When a substitutional Zn impurity (ZnSi) in diamond cubic silicon (charge 0, spin 1, about C3v symmetry, nucleus: Si with 4 Si at 2.34 to 2.36 Å, 3.81 Å from the atom with the most spin, mean of 3 alike) is calculated with HSE06 (remark: the ground state is unsure; sensitive to the k-mesh), the spin density integrated over the atom's Voronoi cell is 0.016 electrons, the s-orbital spin population in the atom's PAW sphere is 0.001 electrons and the integrated p spin density inside the atomic PAW sphere is 0.008 electrons.